DFT results

At the DFT (r2SCAN) level, WFeAl (I4mm) shows a mean Bader charge (W) of -0.56 e, a mean Bader charge (Fe) of -0.93 e and a mean Bader charge (Al) of 1.49 e.

According to DFT (r2SCAN), TiMnNiAl (F-43m, cubic) has a bulk modulus of 188 GPa.

At the DFT (r2SCAN) level, SrZnPdF₆ (P312, trigonal) shows a volume of 15.0 Å³ per atom.

At the DFT (r2SCAN) level, Hf₄NiSi (I422, tetragonal) shows a width of hyperbolic range of 0.00 eV and a mean interband ε2 from 800 to 2500 nm of 51.